[RPBE on rescaled r2SCAN geometries] an extra N atom in amorphous Ti42Si8N50, in one cell, at the highest saddle of the easiest endless path, with nearby atoms Ti 1.94, Si 2.01, Ti 2.06 Å away, without zero-point energy (remark: not checked against measurements; exchange with the host's own atoms wasn't searched, and may be easier; for H in metallic glasses such barriers are mostly above the measured ones; a learned potential made the glass): activation energy for permeation per atom relative to N2 gas = 0.86 eV, diffusion activation energy = 2.64 eV
[PBEsol on rescaled r2SCAN geometries] additional Cl atom in a-Ti35Si22N43, average over simulation cells, zero-point energy not included (remark: not checked against measurements; the chain of hops may not join up in DFT; for H in metallic glasses such barriers are mostly above the measured ones; a learned potential made the glass): activation energy for permeation per atom relative to Cl2 gas = 1.88 eV